Computed values

| Crystal | Space group | System | Functional | Ionization potential [eV] |
|---|---|---|---|---|
| Ba₃CaSn₂ | Ibam, orthorhombic | (110) slab, outermost layer Sn, subsurface Ba, from the bulk band edges | r2SCAN meta-GGA | 2.8 |
| Y₃AlO₆ | R-3, rhombohedral | (21-34) slab, outermost layer Y₂O₃, subsurface YO₃, from the bulk band edges | HSE06 hybrid DFT | 6.1 |